Simulation summary

## Ca4AsSbO in No. 107, +0.8% isotropic strain within the (100) plane
r2SCAN results
remark: without LO-TO splitting
highest-frequency Γ mode without LO–TO splitting: 384 cm^-1

## GaInSSe in No. 160
PBEsol results
remark: without LO-TO splitting
highest-frequency Γ mode without LO–TO splitting: 223 cm^-1

## TiWCrC3 in P3m1
r2SCAN results
remark: without LO-TO splitting
highest-frequency Γ mode without LO–TO splitting: 689 cm^-1

## CsH2I in No. 59, +1.6% isotropic strain within the (001) plane
PBEsol results
remark: without LO-TO splitting
highest-frequency Γ mode without LO–TO splitting: 4067 cm^-1

## Ba2InPO6 in No. 225
LDA results
remark: without LO-TO splitting
highest-frequency Γ mode without LO–TO splitting: 753 cm^-1

## Bi3GaSe6 in No. 160
HSE06+D3(BJ) results
remark: without LO-TO splitting
highest-frequency Γ mode without LO–TO splitting: 216 cm^-1

## ReSn2S2Se4 in No. 156
rVV10 results
remark: without LO-TO splitting
highest-frequency Γ mode without LO–TO splitting: 302 cm^-1

## stannite-type Cu2HgSiTe4
r2SCAN results
remark: without LO-TO splitting
highest-frequency Γ mode without LO–TO splitting: 350 cm^-1

## PdAl2 in No. 225, +2.4% isotropic strain within the (001) plane
MEAM (force field) results
remark: without LO-TO splitting
highest-frequency Γ mode without LO–TO splitting: 351 cm^-1

## F in No. 166
vdW-DF-cx results
remark: without LO-TO splitting
highest-frequency Γ mode without LO–TO splitting: 967 cm^-1

## Mo2Cr3Fe in No. 166, ε_[11-20] = -1.5%, uniaxial
PBEsol results
remark: without LO-TO splitting
highest-frequency Γ mode without LO–TO splitting: 399 cm^-1

## Rb2PdOSe in Imm2, +3.6% shear strain between [010] and [001]
HSE06 results
remark: without LO-TO splitting
highest-frequency Γ mode without LO–TO splitting: 423 cm^-1

## GaAl2P3 in No. 71
LDA results
remark: without LO-TO splitting
highest-frequency Γ mode without LO–TO splitting: 313 cm^-1

## Au2Te2Se in No. 12
r2SCAN results
remark: without LO-TO splitting
highest-frequency Γ mode without LO–TO splitting: 127 cm^-1

## ScZrRuFe in No. 216
HSE06 results
remark: without LO-TO splitting
highest-frequency Γ mode without LO–TO splitting: 276 cm^-1

## Ba2IrO4 in No. 139, shear strain of +1.2% between the [100] and [001] directions
PBEsol results
remark: without LO-TO splitting
highest-frequency Γ mode without LO–TO splitting: 593 cm^-1

## half-Heusler TiPtGe in No. 216
WC results
remark: without LO-TO splitting
highest-frequency Γ mode without LO–TO splitting: 236 cm^-1

## Cu2Al in No. 139
HSE06 results
remark: without LO-TO splitting
highest-frequency Γ mode without LO–TO splitting: 273 cm^-1

## GaB2N2P in No. 119
PET-OMat-S (machine-learned potential) results
remark: without LO-TO splitting
highest-frequency Γ mode without LO–TO splitting: 881 cm^-1

## La2LuScO6 in No. 187
r2SCAN results
remark: without LO-TO splitting
highest-frequency Γ mode without LO–TO splitting: 650 cm^-1

## SiBiSe3 in P-31m
LDA results
remark: without LO-TO splitting
highest-frequency Γ mode without LO–TO splitting: 542 cm^-1

## MgLaCuP2 in No. 156
LDA results
remark: without LO-TO splitting
highest-frequency Γ mode without LO–TO splitting: 386 cm^-1

## Ba2ScAsO6 in No. 225
PBEsol results
remark: without LO-TO splitting
highest-frequency Γ mode without LO–TO splitting: 711 cm^-1

## ordered Ba0.25Ca0.75Ge2 in No. 155, ε_[0001] = -4.5%, uniaxial
r2SCAN results
remark: without LO-TO splitting
highest-frequency Γ mode without LO–TO splitting: 253 cm^-1

## AgCuIn2Te4 in No. 121, +2% isotropic strain within the (001) plane
PET-OMat-S (machine-learned potential) results
remark: without LO-TO splitting
highest-frequency Γ mode without LO–TO splitting: 158 cm^-1

## GaOF in No. 160, external pressure of 6 GPa
r²SCAN+D3(BJ) results
remark: without LO-TO splitting
highest-frequency Γ mode without LO–TO splitting: 601 cm^-1

## SrCo3Ga2 in No. 191
r2SCAN results
remark: doubtful; without LO-TO splitting
highest-frequency Γ mode without LO–TO splitting: 277 cm^-1

## YNi2Ga in No. 166
SevenNet-l3i5 (machine-learned potential) results
remark: without LO-TO splitting
highest-frequency Γ mode without LO–TO splitting: 249 cm^-1

## GaAl3As2Sb2 in No. 156
r2SCAN results
remark: doubtful: differences from other cells or methods may come from unequal k-meshes, smearings or other settings; without LO-TO splitting
highest-frequency Γ mode without LO–TO splitting: 371 cm^-1

## ScPdP in No. 216
SevenNet-l3i5+D3(BJ) (machine-learned potential) results
remark: without LO-TO splitting
highest-frequency Γ mode without LO–TO splitting: 222 cm^-1

## Cs2Pb2O3 in No. 166
PBEsol results
remark: without LO-TO splitting
highest-frequency Γ mode without LO–TO splitting: 614 cm^-1

## Fr6O2IBr in No. 187
r2SCAN results
remark: without LO-TO splitting
highest-frequency Γ mode without LO–TO splitting: 302 cm^-1